{"compound": "NiAu2", "space_group": "I4/mmm, no. 139", "system": "substitutional Pt on the Au site, 1 in every 18 substituted", "method": "r²SCAN", "remark": "doubtful", "spin polarisation of the electronic states near the Fermi level [%]": -25.41, "total magnetic moment per cell [μ_B]": 3.044}
{"compound": "ordered SrTe0.25S0.75", "space_group": "Pm-3m, no. 221", "method": "GGA-PBEsol", "average electron effective mass [m0]": 0.37}
{"compound": "Sr2AgGeSi2", "space_group": "Fmmm, no. 69", "system": "neutral interstitial O atom, 24-atom cell, μ_i = μ_i(pure element)", "method": "HSE06", "remark": "doubtful: it includes the strain energy of another functional's geometry", "defect formation enthalpy ΔH_f [eV]": -3.2}
{"compound": "CoPt2Ni2", "space_group": "I4mm, no. 107", "system": "neutral Co-on-Ni antisite (next to 4 Co, 4 Ni and 4 Pt), 25-atom cell, μ_i = μ_i(pure element)", "method": "GGA-PBEsol", "defect formation enthalpy ΔH_f [eV]": -0.1}
{"compound": "zinc-blende ZnSe", "space_group": "F-43m", "system": "Zr substituting for Zn, 1 in 16", "method": "r²SCAN", "lattice parameter along the a axis [Å]": 5.708, "average distance from the impurity site to the 4 nearest atoms [Å]": 2.649, "volume change per atom [%]": 2.258}
{"compound": "ZnRhF6", "space_group": "R-3", "system": "Bi substituting for Rh, 1 in 4", "method": "r²SCAN+rVV10", "total magnetic moment per cell [μ_B]": 4, "maximum atom-resolved spin moment [μ_B]": 0.732}
{"compound": "magnesium metagermanate ilmenite", "system": "substitutional W on the Mg site, 1 in every 8 substituted", "method": "HSE06", "remark": "doubtful: it includes the strain energy of another functional's geometry", "substitution energy [eV]": 7.9}
{"compound": "CrB-type LaGa (100)", "system": "film thickness 4.5 Å", "method": "r²SCAN", "calculated bandgap [eV]": 0.0}